Computed values

At the r2SCAN level, hexagonal Na6GeSe (P-6m2) shows an electronic density of states near the Fermi level (within about 0.4 eV) of 0.234 states/eV per atom.